With ωB97X-D3(BJ), we obtain for the gas-phase reaction HfCl4 + Si(OH)(OSiH3)3 → Hf(OH)Cl3 + SiCl(OSiH3)3 (second reactant: a molecular model of a lone silanol; surface modeled: silica) a reaction entropy at 298 K and 1 bar of 10.5 J/(mol K).
Calculations on an In atom (bonded to 5 O; to 4 O without the defect; 2.05 Å from the defect) at an O vacancy holding one H (charge +1; as H on metal; the missing O was bonded to 1 In and 2 Ga; nearest metals Ga at 2.0 Å, In at 2.1 Å, Ga at 2.2 Å, Ga at 3.1 Å and In at 3.6 Å) in In-Ga-Zn oxide (amorphous, 1:4:1 metal atomic ratio) with LAK on r2SCAN geometries (remark: such values missed their lab check, which had only other elements; a learned potential made the glass) yield a quadrupole coupling C_Q of ¹¹⁵In of 100 MHz.
With r2SCAN with half a core hole, we obtain for the O atom (of those within 4 Å) whose 1s level changes most at an O vacancy (charge 0) in amorphous gallium-zinc oxide (1:5 Ga:Zn) (remark: such values missed their lab check; a learned potential made the glass; some sites include a lasting rearrangement of the glass) a centroid of the O K-edge absorption (over 528 to 548 eV, with 1 eV broadening, calibrated to ZnO's measured peak, mean over the 8 sites where it's bonded to 1 Ga and 2 Zn) of 538.96 eV, a centroid of the O K-edge absorption (over 528 to 548 eV, with 1 eV broadening, calibrated to ZnO's measured peak, mean over the 6 sites where it's bonded to 1 Ga and 3 Zn) of 538.96 eV, a centroid of the O K-edge absorption (over 528 to 548 eV, with 1 eV broadening, calibrated to ZnO's measured peak, mean over the 3 sites where it's bonded to 3 Zn) of 538.87 eV, a centroid of the O K-edge absorption (over 528 to 548 eV, with 1 eV broadening, calibrated to ZnO's measured peak, mean over the 9 sites where it's bonded to 4 Zn) of 538.91 eV, a shift of the onset of the O K-edge absorption (relative to the same atom without the defect, mean over 28 sites) of -0.38 eV and a shift of the onset of the O K-edge absorption (relative to the same atom without the defect, lowest of 28 sites) of -0.92 eV.
Calculations on a Ga atom (bonded to 4 O; 2.35 Å from the defect) at an O vacancy holding two H (charge +2; as one H on metal and a hydroxyl; the missing O was bonded to 3 Ga; nearest metals Ga at 1.8 Å, Ga at 1.8 Å, Ga at 2.5 Å, Ga at 3.3 Å and Ga at 3.4 Å) in amorphous gallium-zinc oxide (5:1 Ga:Zn) with r2SCAN (remark: not checked against measurements; a learned potential made the glass; without the cell's charged background, about 0.2 eV higher per unit of positive charge; with the core hole its sign may differ) yield an initial-state Ga 1s binding-energy shift (relative to its element's mean in the defect-free film) of -0.23 eV and an initial-state Ga 1s binding-energy shift (relative to the same atom without the defect) of 0.57 eV.